DFT results

| Compound | Symmetry | System | Method | Remark | Result |
|---|---|---|---|---|---|
| HfPdAgAl | F-43m | Pb substituting for Al, 1 in 8 | HSE06 | - | substitution energy 1.02 eV |
| Ag2W2O7 | P-1 | Co at the Ag position (site 1 of 2), 1 out of 8 | PBEsol+U | doubtful: the moment doesn't fit the electron count, so bands are partly filled on this k-mesh | net spin moment of the cell 2.977 μB; largest spin moment on one atom 2.667 μB |
| Ti3Ru2Sn3(10-10) | P-62m | d_slab = 12.6 Å | HSE06 | - | work function 4.17 eV |
| Sc4PdIn3 | - | (110) thin film, thickness ≈ 9 Å, indices referred to the ordered cell | HSE06 | - | theoretical band gap 0.00 eV |
| Sr2ZrTaO6 | P-1 | In at the Ta position, 1 out of 4 | PBEsol | - | density of states within about 0.4 eV of the Fermi level 0.157 states/eV per atom |
| NiNb2S4Se2 | C2/m | sheet, 1 layer | r2SCAN | - | density of states within about 0.2 eV of the Fermi level 0.179 states/eV per atom |
| Mn5Fe2Ni3 | Cmmm | - | PBEsol | without LO-TO splitting | top optical phonon 304 cm⁻¹ |
| CuNiO2 | C2/m | - | PBEsol | - | volume 9.3 Å³ per atom |